First-principles data

formula & space group & case & theory & remark & result \\
\hline
Au2Bi3 & P63/mmc & - & rMGGAC & doubtful & density of states within about 0.2 eV of the Fermi level 0.453 states/eV per atom \\
FeCo4Ge & - & slab cut parallel to the (100) plane, ~15 Å thick, indexed on the ordered crystal's axes, outermost Co replaced by Ni & HSE & doubtful & work function 3.91 eV \\
AgBi2O3F & P21/m & - & HSEsol+SOC & - & calculated smallest direct gap 2.928 eV; hole mass (harmonic mean over directions) 1.136 m_e \\
Ta2WS5Se & Cm & P substitutional on S (site 3 of 3), on 1 of 20 sublattice sites & r²SCAN+SOC & doubtful: it includes the strain energy of another functional's geometry & substitution energy 2.03 eV \\
Mg2Pd6B & Fm-3m & - & GGA-PBEsol & - & density of states within about 0.4 eV of the Fermi level 0.488 states/eV per atom \\
Bi5SbTe8S & Cm & - & DFT-LDA & doubtful: it includes the strain energy of another functional's geometry & energy of mixing from Bi5SbTe9 and Bi5SbS9 in the Cm structure 12.57 meV/atom \\
W2AgCuAl8 & P312 & Nb substituting for W (next to 9 Al and 3 Cu), 1 in 6 & GGA-PBEsol & - & substitution energy -0.49 eV \\
RuIn2BiO8 & Cmmm & neutral O vacancy (next to 1 Bi, 1 In and 1 Ru), 24-atom cell & r²SCAN & - & mean outward shift of the defect site's first shell of neighbours 0.123 Å; largest shift of a host atom 0.406 Å \\
Hf3Ru2Pd(110) & P4/mmm & film thickness 9.0 Å & rev-vdW-DF2 & - & density of states within about 0.2 eV of the Fermi level 0.693 states/eV per atom \\
Y4AlCl5 & C2/m & - & HSE & doubtful: it includes the strain energy of another functional's geometry & formation energy -1.70 eV/atom \\
YSc2Al2N5 & C2/m & - & GGA-PBEsol & - & formation energy -1.62 eV/atom \\
Ti6CuAl & P-6m2 & neutral Ti vacancy (site 1 of 2), simulation box of 24 atoms & r²SCAN & - & density of states within about 0.4 eV of the Fermi level 1.265 states/eV per atom \\